[RPBE ΔSCF on r2SCAN+rVV10 geometries] O(2×2)/Ru(0001) surface with hcp-site O at 1/4 ML coverage, surface Ru atom (bonded to 9 Ru, and to N of the adsorbate; 1.1 Å below the adsorbate-free surface's top heavy atom; one of 2 alike) beside intact adsorbed Hf(NMe2)4, coverage = 0.99/nm2 (remark: its lab check passed, but had no case like this): Ru 3d5/2 BE (vs. E_F, one-point calibration to experiment) = 279.69 eV, Ru 3d5/2 core-level shift with respect to the substrate line = -0.30 eV